Computed values

Q: What does DFT (r2SCAN) give for an N dangling bond (backed by two Si) near the interface of nitrided SiO2 on Si(110) (0.3 Å into the amorphous SiO2 from interface 2, total charge +1, reaction: N-H → bare N + H in a nearby bond) (remark: one path at one site in one model; a carrier stays in the bands, so the reacting atoms have another charge; only H's modes are counted; not checked against measurements)?
A: The zero-point energy contribution to the forward reaction barrier for hydrogen (¹H) is -0.173 eV, the change in forward barrier height due to zero-point energy, deuterated is -0.123 eV, the ZPE correction to the reverse activation energy (H) is -0.079 eV, the zero-point correction to the reverse barrier with deuterium is -0.056 eV, the reaction ZPE change, products minus reactants, with ¹H is -0.094 eV and the zero-point energy correction to the reaction energy, with deuterium is -0.067 eV.

Q: What does DFT (r2SCAN) give for a Si dangling bond (backed by three C) near the interface of SiO2 on the polar faces of 4H-SiC (0.8 Å into the 4H-SiC from interface 1, the Si face, (0001), of 4H-SiC against SiO2, total charge 0, reaction: Si-H + H2O → Si-OH + H2) (remark: one path at one site in one model; only H's modes are counted; not checked against measurements)?
A: The zero-point energy contribution to the forward reaction barrier for hydrogen (¹H) is -0.173 eV, the change in forward barrier height due to zero-point energy, deuterated is -0.122 eV, the ZPE correction to the reverse activation energy (H) is 0.045 eV, the zero-point correction to the reverse barrier with deuterium is 0.032 eV, the reaction ZPE change, products minus reactants, with ¹H is -0.218 eV and the zero-point energy correction to the reaction energy, with deuterium is -0.154 eV.